Simulation summary

Task: estimate the r²SCAN+rVV10 result for C$_{10}$H$_8$Cu$_2$N$_8$ (space group No. 14).
Answer: formation energy 0.2 eV atom⁻¹

Task: estimate the DFT-r2SCAN result for Sc6CoAs2 (space group P-62m).
Answer: formation energy -0.8 eV atom⁻¹

Q: What does DFT-r2SCAN give for ScZrSe2 (space group Imm2)?
A: The formation energy is -1.6 eV atom⁻¹.

Q: What does DFT-r2SCAN give for Na$_4$MgH$_6$ (space group No. 9)?
A: The formation energy is -0.2 eV atom⁻¹.